Q: What does G0W0@ωB97X-D3(BJ)//ωB97X-D3(BJ) give for gaseous OsH2 (name: osmium dihydride) (remark: not checked against measurements)?
A: The E_B of occupied level 1 (numbered from the HOMO, degenerate levels grouped) is 7.9 eV, the E_B of occupied level 2 (numbered from the HOMO, degenerate levels grouped) is 8.8 eV, the E_B of occupied level 3 (numbered from the HOMO, degenerate levels grouped) is 9.5 eV, the E_B of occupied level 4 (numbered from the HOMO, degenerate levels grouped) is 9.6 eV, the E_B of occupied level 5 (numbered from the HOMO, degenerate levels grouped) is 11.6 eV and the E_B of occupied level 6 (numbered from the HOMO, degenerate levels grouped) is 11.9 eV.

Q: What does G0W0@ωB97X-D3(BJ)//ωB97X-D3(BJ) give for gaseous C2F5I (name: pentafluoroiodoethane)?
A: The E_B of occupied level 1 (numbered from the HOMO, degenerate levels grouped) is 10.8 eV, the E_B of occupied level 2 (numbered from the HOMO, degenerate levels grouped) is 12.8 eV, the E_B of occupied level 3 (numbered from the HOMO, degenerate levels grouped) is 15.2 eV, the E_B of occupied level 4 (numbered from the HOMO, degenerate levels grouped) is 16.0 eV, the E_B of occupied level 5 (numbered from the HOMO, degenerate levels grouped) is 16.5 eV and the E_B of occupied level 6 (numbered from the HOMO, degenerate levels grouped) is 16.9 eV.

Q: What does G0W0@ωB97X-D3(BJ)//ωB97X-D3(BJ) give for gaseous Hf(NH3) (name: amminehafnium) (remark: not checked against measurements)?
A: The E_B of occupied level 1 (numbered from the HOMO, degenerate levels grouped) is 5.1 eV, the E_B of occupied level 2 (numbered from the HOMO, degenerate levels grouped) is 5.5 eV, the E_B of occupied level 3 (numbered from the HOMO, degenerate levels grouped) is 6.4 eV, the E_B of occupied level 4 (numbered from the HOMO, degenerate levels grouped) is 13.3 eV, the E_B of occupied level 5 (numbered from the HOMO, degenerate levels grouped) is 18.0 eV and the E_B of occupied level 6 (numbered from the HOMO, degenerate levels grouped) is 29.1 eV.

Task: estimate the G0W0@ωB97X-D3(BJ)//ωB97X-D3(BJ) result for gaseous SH(OEt) (name: ethoxohydridosulfur).
Answer: E_B of occupied level 1 (numbered from the HOMO, degenerate levels grouped) 9.5 eV, E_B of occupied level 2 (numbered from the HOMO, degenerate levels grouped) 10.9 eV, E_B of occupied level 3 (numbered from the HOMO, degenerate levels grouped) 12.5 eV, E_B of occupied level 4 (numbered from the HOMO, degenerate levels grouped) 13.2 eV, E_B of occupied level 5 (numbered from the HOMO, degenerate levels grouped) 14.0 eV and E_B of occupied level 6 (numbered from the HOMO, degenerate levels grouped) 14.6 eV

Task: estimate the G0W0@ωB97X-D3(BJ)//ωB97X-D3(BJ) result for gaseous ZrCl3(NHMe) (name: trichloro(methylamido)zirconium) (remark: not checked against measurements).
Answer: E_B of occupied level 1 (numbered from the HOMO, degenerate levels grouped) 10.1 eV, E_B of occupied level 2 (numbered from the HOMO, degenerate levels grouped) 11.6 eV, E_B of occupied level 3 (numbered from the HOMO, degenerate levels grouped) 11.9 eV, E_B of occupied level 4 (numbered from the HOMO, degenerate levels grouped) 12.1 eV, E_B of occupied level 5 (numbered from the HOMO, degenerate levels grouped) 12.4 eV and E_B of occupied level 6 (numbered from the HOMO, degenerate levels grouped) 12.9 eV

Task: estimate the G0W0@ωB97X-D3(BJ)//ωB97X-D3(BJ) result for gaseous Ni(acac)2 (name: bis(acetylacetonato)nickel) (remark: not checked against measurements; a ground state's spin is unsure; spin-contaminated).
Answer: E_B of occupied level 1 (numbered from the HOMO, degenerate levels grouped) 8.1 eV, E_B of occupied level 2 (numbered from the HOMO, degenerate levels grouped) 8.8 eV, E_B of occupied level 3 (numbered from the HOMO, degenerate levels grouped) 8.9 eV, E_B of occupied level 4 (numbered from the HOMO, degenerate levels grouped) 9.2 eV, E_B of occupied level 5 (numbered from the HOMO, degenerate levels grouped) 9.7 eV and E_B of occupied level 6 (numbered from the HOMO, degenerate levels grouped) 9.8 eV

Q: What does G0W0@ωB97X-D3(BJ)//ωB97X-D3(BJ) give for gaseous GeEt2 (name: diethylgermanium)?
A: The E_B of occupied level 1 (numbered from the HOMO, degenerate levels grouped) is 8.1 eV, the E_B of occupied level 2 (numbered from the HOMO, degenerate levels grouped) is 9.7 eV, the E_B of occupied level 3 (numbered from the HOMO, degenerate levels grouped) is 12.3 eV, the E_B of occupied level 4 (numbered from the HOMO, degenerate levels grouped) is 12.6 eV, the E_B of occupied level 5 (numbered from the HOMO, degenerate levels grouped) is 12.7 eV and the E_B of occupied level 6 (numbered from the HOMO, degenerate levels grouped) is 13.1 eV.

Task: estimate the G0W0@ωB97X-D3(BJ)//ωB97X-D3(BJ) result for gaseous Rh(O2CH) (name: (formato)rhodium) (remark: not checked against measurements).
Answer: E_B of occupied level 1 (numbered from the HOMO, degenerate levels grouped) 9.0 eV, E_B of occupied level 2 (numbered from the HOMO, degenerate levels grouped) 9.3 eV, E_B of occupied level 3 (numbered from the HOMO, degenerate levels grouped) 9.9 eV, E_B of occupied level 4 (numbered from the HOMO, degenerate levels grouped) 10.2 eV, E_B of occupied level 5 (numbered from the HOMO, degenerate levels grouped) 10.6 eV and E_B of occupied level 6 (numbered from the HOMO, degenerate levels grouped) 10.8 eV

Q: What does G0W0@ωB97X-D3(BJ)//ωB97X-D3(BJ) give for gaseous InH2Me (name: dihydrido(methyl)indium)?
A: The E_B of occupied level 1 (numbered from the HOMO, degenerate levels grouped) is 9.9 eV.

Q: What does G0W0@ωB97X-D3(BJ)//ωB97X-D3(BJ) give for gaseous MoMe3 (name: trimethylmolybdenum) (remark: not checked against measurements)?
A: The E_B of occupied level 1 (numbered from the HOMO, degenerate levels grouped) is 7.8 eV, the E_B of occupied level 2 (numbered from the HOMO, degenerate levels grouped) is 7.9 eV, the E_B of occupied level 3 (numbered from the HOMO, degenerate levels grouped) is 9.8 eV, the E_B of occupied level 4 (numbered from the HOMO, degenerate levels grouped) is 10.1 eV, the E_B of occupied level 5 (numbered from the HOMO, degenerate levels grouped) is 10.2 eV and the E_B of occupied level 6 (numbered from the HOMO, degenerate levels grouped) is 10.4 eV.

Q: What does G0W0@ωB97X-D3(BJ)//ωB97X-D3(BJ) give for gaseous CoF(CO)3 (name: tricarbonylfluorocobalt) (remark: not checked against measurements; a ground state's spin is unsure)?
A: The E_B of occupied level 1 (numbered from the HOMO, degenerate levels grouped) is 8.6 eV, the E_B of occupied level 2 (numbered from the HOMO, degenerate levels grouped) is 9.2 eV, the E_B of occupied level 3 (numbered from the HOMO, degenerate levels grouped) is 9.9 eV, the E_B of occupied level 4 (numbered from the HOMO, degenerate levels grouped) is 10.8 eV, the E_B of occupied level 5 (numbered from the HOMO, degenerate levels grouped) is 12.0 eV and the E_B of occupied level 6 (numbered from the HOMO, degenerate levels grouped) is 12.7 eV.

Q: What does G0W0@ωB97X-D3(BJ)//ωB97X-D3(BJ) give for gaseous SnF4(OMe2) (name: (dimethyl ether)tetrafluorotin)?
A: The E_B of occupied level 1 (numbered from the HOMO, degenerate levels grouped) is 12.6 eV.

Q: What does G0W0@ωB97X-D3(BJ)//ωB97X-D3(BJ) give for gaseous CHClBr2 (name: dibromochloromethane)?
A: The E_B of occupied level 1 (numbered from the HOMO, degenerate levels grouped) is 10.6 eV, the E_B of occupied level 2 (numbered from the HOMO, degenerate levels grouped) is 11.1 eV, the E_B of occupied level 3 (numbered from the HOMO, degenerate levels grouped) is 11.4 eV, the E_B of occupied level 4 (numbered from the HOMO, degenerate levels grouped) is 12.3 eV, the E_B of occupied level 5 (numbered from the HOMO, degenerate levels grouped) is 15.2 eV and the E_B of occupied level 6 (numbered from the HOMO, degenerate levels grouped) is 15.4 eV.

Task: estimate the G0W0@ωB97X-D3(BJ)//ωB97X-D3(BJ) result for gaseous SnHEt2 (name: diethylhydridotin) (remark: not checked against measurements).
Answer: E_B of occupied level 1 (numbered from the HOMO, degenerate levels grouped) 7.6 eV, E_B of occupied level 2 (numbered from the HOMO, degenerate levels grouped) 9.4 eV, E_B of occupied level 3 (numbered from the HOMO, degenerate levels grouped) 9.7 eV, E_B of occupied level 4 (numbered from the HOMO, degenerate levels grouped) 10.2 eV, E_B of occupied level 5 (numbered from the HOMO, degenerate levels grouped) 10.6 eV and E_B of occupied level 6 (numbered from the HOMO, degenerate levels grouped) 12.6 eV

Q: What does G0W0@ωB97X-D3(BJ)//ωB97X-D3(BJ) give for gaseous Sn(O)H (name: hydridooxotin) (remark: not checked against measurements)?
A: The E_B of occupied level 1 (numbered from the HOMO, degenerate levels grouped) is 9.6 eV, the E_B of occupied level 2 (numbered from the HOMO, degenerate levels grouped) is 9.7 eV, the E_B of occupied level 3 (numbered from the HOMO, degenerate levels grouped) is 10.9 eV, the E_B of occupied level 4 (numbered from the HOMO, degenerate levels grouped) is 11.5 eV, the E_B of occupied level 5 (numbered from the HOMO, degenerate levels grouped) is 11.7 eV and the E_B of occupied level 6 (numbered from the HOMO, degenerate levels grouped) is 12.0 eV.

Q: What does G0W0@ωB97X-D3(BJ)//ωB97X-D3(BJ) give for gaseous MnH (name: manganese monohydride) (remark: not checked against measurements; a ground state's spin is unsure)?
A: The E_B of occupied level 1 (numbered from the HOMO, degenerate levels grouped) is 7.1 eV, the E_B of occupied level 2 (numbered from the HOMO, degenerate levels grouped) is 10.0 eV, the E_B of occupied level 3 (numbered from the HOMO, degenerate levels grouped) is 10.7 eV, the E_B of occupied level 4 (numbered from the HOMO, degenerate levels grouped) is 13.6 eV, the E_B of occupied level 5 (numbered from the HOMO, degenerate levels grouped) is 13.8 eV and the E_B of occupied level 6 (numbered from the HOMO, degenerate levels grouped) is 14.0 eV.

Task: estimate the G0W0@ωB97X-D3(BJ)//ωB97X-D3(BJ) result for gaseous HfCl2(OH)2 (name: dichlorodihydroxohafnium) (remark: not checked against measurements).
Answer: E_B of occupied level 1 (numbered from the HOMO, degenerate levels grouped) 11.5 eV, E_B of occupied level 2 (numbered from the HOMO, degenerate levels grouped) 11.7 eV, E_B of occupied level 3 (numbered from the HOMO, degenerate levels grouped) 12.2 eV, E_B of occupied level 4 (numbered from the HOMO, degenerate levels grouped) 12.5 eV, E_B of occupied level 5 (numbered from the HOMO, degenerate levels grouped) 12.7 eV and E_B of occupied level 6 (numbered from the HOMO, degenerate levels grouped) 13.0 eV

Q: What does G0W0@ωB97X-D3(BJ)//ωB97X-D3(BJ) give for gaseous Ir(OAc)3 (name: tris(acetato)iridium) (remark: not checked against measurements)?
A: The E_B of occupied level 1 (numbered from the HOMO, degenerate levels grouped) is 8.3 eV, the E_B of occupied level 2 (numbered from the HOMO, degenerate levels grouped) is 8.7 eV, the E_B of occupied level 3 (numbered from the HOMO, degenerate levels grouped) is 10.9 eV, the E_B of occupied level 4 (numbered from the HOMO, degenerate levels grouped) is 11.2 eV, the E_B of occupied level 5 (numbered from the HOMO, degenerate levels grouped) is 11.5 eV and the E_B of occupied level 6 (numbered from the HOMO, degenerate levels grouped) is 12.1 eV.

Task: estimate the G0W0@ωB97X-D3(BJ)//ωB97X-D3(BJ) result for gaseous SiCl3(NSi2H6) (name: trichloro(disilylamino)silane).
Answer: E_B of occupied level 1 (numbered from the HOMO, degenerate levels grouped) 10.6 eV, E_B of occupied level 2 (numbered from the HOMO, degenerate levels grouped) 11.9 eV, E_B of occupied level 3 (numbered from the HOMO, degenerate levels grouped) 12.1 eV, E_B of occupied level 4 (numbered from the HOMO, degenerate levels grouped) 12.7 eV, E_B of occupied level 5 (numbered from the HOMO, degenerate levels grouped) 12.8 eV and E_B of occupied level 6 (numbered from the HOMO, degenerate levels grouped) 13.1 eV

Q: What does G0W0@ωB97X-D3(BJ)//ωB97X-D3(BJ) give for gaseous nPrSH (name: 1-propanethiol)?
A: The E_B of occupied level 1 (numbered from the HOMO, degenerate levels grouped) is 9.3 eV, the E_B of occupied level 2 (numbered from the HOMO, degenerate levels grouped) is 11.6 eV, the E_B of occupied level 3 (numbered from the HOMO, degenerate levels grouped) is 12.5 eV, the E_B of occupied level 4 (numbered from the HOMO, degenerate levels grouped) is 12.8 eV, the E_B of occupied level 5 (numbered from the HOMO, degenerate levels grouped) is 13.2 eV and the E_B of occupied level 6 (numbered from the HOMO, degenerate levels grouped) is 13.6 eV.

Q: What does G0W0@ωB97X-D3(BJ)//ωB97X-D3(BJ) give for gaseous SnH3(NHMe) (name: trihydrido(methylamido)tin)?
A: The E_B of occupied level 1 (numbered from the HOMO, degenerate levels grouped) is 9.0 eV.

Task: estimate the G0W0@ωB97X-D3(BJ)//ωB97X-D3(BJ) result for gaseous TaCl4(Me-amd) (name: tetrachloro(N,N'-dimethylacetamidinato)tantalum) (remark: not checked against measurements).
Answer: E_B of occupied level 1 (numbered from the HOMO, degenerate levels grouped) 9.1 eV, E_B of occupied level 2 (numbered from the HOMO, degenerate levels grouped) 10.6 eV, E_B of occupied level 3 (numbered from the HOMO, degenerate levels grouped) 10.8 eV, E_B of occupied level 4 (numbered from the HOMO, degenerate levels grouped) 10.9 eV, E_B of occupied level 5 (numbered from the HOMO, degenerate levels grouped) 11.3 eV and E_B of occupied level 6 (numbered from the HOMO, degenerate levels grouped) 11.8 eV

Task: estimate the G0W0@ωB97X-D3(BJ)//ωB97X-D3(BJ) result for gaseous MoHF3 (name: trifluorohydridomolybdenum) (remark: not checked against measurements).
Answer: E_B of occupied level 1 (numbered from the HOMO, degenerate levels grouped) 9.9 eV, E_B of occupied level 2 (numbered from the HOMO, degenerate levels grouped) 12.7 eV, E_B of occupied level 3 (numbered from the HOMO, degenerate levels grouped) 13.1 eV, E_B of occupied level 4 (numbered from the HOMO, degenerate levels grouped) 15.3 eV, E_B of occupied level 5 (numbered from the HOMO, degenerate levels grouped) 15.7 eV and E_B of occupied level 6 (numbered from the HOMO, degenerate levels grouped) 16.6 eV

Q: What does G0W0@ωB97X-D3(BJ)//ωB97X-D3(BJ) give for gaseous ZnH(NHtBu) (name: (tert-butylamido)hydridozinc)?
A: The E_B of occupied level 1 (numbered from the HOMO, degenerate levels grouped) is 8.2 eV.

Task: estimate the G0W0@ωB97X-D3(BJ)//ωB97X-D3(BJ) result for gaseous BMe2(NH2) (name: aminodimethylborane).
Answer: E_B of occupied level 1 (numbered from the HOMO, degenerate levels grouped) 10.7 eV, E_B of occupied level 2 (numbered from the HOMO, degenerate levels grouped) 11.1 eV, E_B of occupied level 3 (numbered from the HOMO, degenerate levels grouped) 12.5 eV, E_B of occupied level 4 (numbered from the HOMO, degenerate levels grouped) 13.5 eV, E_B of occupied level 5 (numbered from the HOMO, degenerate levels grouped) 14.3 eV and E_B of occupied level 6 (numbered from the HOMO, degenerate levels grouped) 14.6 eV

Q: What does G0W0@ωB97X-D3(BJ)//ωB97X-D3(BJ) give for gaseous ZrF (name: zirconium monofluoride) (remark: not checked against measurements; a ground state's spin is unsure)?
A: The E_B of occupied level 1 (numbered from the HOMO, degenerate levels grouped) is 6.6 eV, the E_B of occupied level 2 (numbered from the HOMO, degenerate levels grouped) is 7.1 eV, the E_B of occupied level 3 (numbered from the HOMO, degenerate levels grouped) is 7.9 eV, the E_B of occupied level 4 (numbered from the HOMO, degenerate levels grouped) is 15.3 eV, the E_B of occupied level 5 (numbered from the HOMO, degenerate levels grouped) is 15.7 eV and the E_B of occupied level 6 (numbered from the HOMO, degenerate levels grouped) is 34.6 eV.

Task: estimate the G0W0@ωB97X-D3(BJ)//ωB97X-D3(BJ) result for gaseous CoCp(CO)(NMe3) (name: carbonyl(cyclopentadienyl)(trimethylamine)cobalt) (remark: not checked against measurements; a ground state's spin is unsure).
Answer: E_B of occupied level 1 (numbered from the HOMO, degenerate levels grouped) 6.2 eV, E_B of occupied level 2 (numbered from the HOMO, degenerate levels grouped) 6.7 eV, E_B of occupied level 3 (numbered from the HOMO, degenerate levels grouped) 6.8 eV, E_B of occupied level 4 (numbered from the HOMO, degenerate levels grouped) 7.2 eV, E_B of occupied level 5 (numbered from the HOMO, degenerate levels grouped) 7.4 eV and E_B of occupied level 6 (numbered from the HOMO, degenerate levels grouped) 8.1 eV

Task: estimate the G0W0@ωB97X-D3(BJ)//ωB97X-D3(BJ) result for gaseous CoI(CO)2 (name: dicarbonyliodocobalt) (remark: not checked against measurements).
Answer: E_B of occupied level 1 (numbered from the HOMO, degenerate levels grouped) 8.6 eV, E_B of occupied level 2 (numbered from the HOMO, degenerate levels grouped) 8.9 eV, E_B of occupied level 3 (numbered from the HOMO, degenerate levels grouped) 8.9 eV, E_B of occupied level 4 (numbered from the HOMO, degenerate levels grouped) 9.0 eV, E_B of occupied level 5 (numbered from the HOMO, degenerate levels grouped) 9.4 eV and E_B of occupied level 6 (numbered from the HOMO, degenerate levels grouped) 9.6 eV

Q: What does G0W0@ωB97X-D3(BJ)//ωB97X-D3(BJ) give for gaseous NH2Cl (name: chloroamine)?
A: The E_B of occupied level 1 (numbered from the HOMO, degenerate levels grouped) is 10.4 eV, the E_B of occupied level 2 (numbered from the HOMO, degenerate levels grouped) is 11.9 eV, the E_B of occupied level 3 (numbered from the HOMO, degenerate levels grouped) is 13.7 eV, the E_B of occupied level 4 (numbered from the HOMO, degenerate levels grouped) is 16.0 eV and the E_B of occupied level 5 (numbered from the HOMO, degenerate levels grouped) is 17.9 eV.

Q: What does G0W0@ωB97X-D3(BJ)//ωB97X-D3(BJ) give for gaseous MoBr(CO)2 (name: bromodicarbonylmolybdenum) (remark: not checked against measurements; a ground state's spin is unsure)?
A: The E_B of occupied level 1 (numbered from the HOMO, degenerate levels grouped) is 8.2 eV, the E_B of occupied level 2 (numbered from the HOMO, degenerate levels grouped) is 9.0 eV, the E_B of occupied level 3 (numbered from the HOMO, degenerate levels grouped) is 9.3 eV, the E_B of occupied level 4 (numbered from the HOMO, degenerate levels grouped) is 9.6 eV, the E_B of occupied level 5 (numbered from the HOMO, degenerate levels grouped) is 10.6 eV and the E_B of occupied level 6 (numbered from the HOMO, degenerate levels grouped) is 11.1 eV.

Q: What does G0W0@ωB97X-D3(BJ)//ωB97X-D3(BJ) give for gaseous Ru(allyl)Br(CO) (name: (allyl)bromo(carbonyl)ruthenium) (remark: not checked against measurements)?
A: The E_B of occupied level 1 (numbered from the HOMO, degenerate levels grouped) is 8.6 eV, the E_B of occupied level 2 (numbered from the HOMO, degenerate levels grouped) is 9.0 eV, the E_B of occupied level 3 (numbered from the HOMO, degenerate levels grouped) is 9.4 eV, the E_B of occupied level 4 (numbered from the HOMO, degenerate levels grouped) is 9.9 eV, the E_B of occupied level 5 (numbered from the HOMO, degenerate levels grouped) is 10.7 eV and the E_B of occupied level 6 (numbered from the HOMO, degenerate levels grouped) is 11.1 eV.

Q: What does G0W0@ωB97X-D3(BJ)//ωB97X-D3(BJ) give for gaseous RuCp(allyl)(CO) (name: (allyl)(carbonyl)(cyclopentadienyl)ruthenium) (remark: not checked against measurements)?
A: The E_B of occupied level 1 (numbered from the HOMO, degenerate levels grouped) is 7.8 eV, the E_B of occupied level 2 (numbered from the HOMO, degenerate levels grouped) is 7.9 eV, the E_B of occupied level 3 (numbered from the HOMO, degenerate levels grouped) is 8.5 eV, the E_B of occupied level 4 (numbered from the HOMO, degenerate levels grouped) is 8.7 eV, the E_B of occupied level 5 (numbered from the HOMO, degenerate levels grouped) is 9.7 eV and the E_B of occupied level 6 (numbered from the HOMO, degenerate levels grouped) is 10.3 eV.